At the optB88-vdW level, a two-dimensional structure of FeMoO4Cl (space group P4/nmm) (2 layers) (remark: not the ground state) shows a calculated energy gap of 0.6 eV.

At the DFT (PBEsol) level, HfTa2Ge2 (space group P4/mbm) (remark: without LO-TO splitting) shows a highest-frequency Γ mode without LO–TO splitting of 277 cm⁻¹.

According to SG4, SrMg2PtGe (space group I4mm) has a N(E) within ~0.2 eV of EF of 0.459 states/eV per atom.

According to DFT-LDA, RbBrF6(11-20) (space group R-3m) (3.9 Å film) has a CBM depth below vacuum of 4.4 eV.

At the HSE06 hybrid DFT level, La5Ag4(010) (space group C2/m) (4.0 Å film) shows a work function φ of 2.6 eV.

According to r2SCAN meta-GGA, TaMo(010) (space group C2/m) (6.8 Å film) has a surface energy of 3.0 J/m2.

According to DFT (PBEsol), Mn5FePt2Ni8 (space group P-1) has a cell volume per atom of 12 Å³ per atom.

According to r²SCAN+D3(BJ), KOsOCl4 (space group C2/m) (remark: doubtful) has a total magnetic moment per atom of 0.1 μB/atom.

At the DFT (PBEsol) level, the (110) surface of Mn2Ga3 (space group P4/m) (8.5 Å film) shows a work function φ of 4.3 eV.

At the DFT (PBEsol) level, Pb3Sn2HgTe6 (space group Pm) shows a N(E) within ~0.4 eV of EF of 0.247 states/eV per atom.

According to TASK, CrAl(110) (space group Imma) (8.6 Å film) (remark: doubtful) has a N(E) within ~0.2 eV of EF of 0.504 states/eV per atom, a spin polarization near EF of 20.84 % and a highest spin magnetic moment among all atomic sites of 3.930 μ_B.

At the PET-OMat-S (machine-learned potential) level, a neutral C interstitial in Nb5Ga2Sb (space group I4/mcm) (32-atom cell, from the pure elements) shows a ΔEf of 0.6 eV.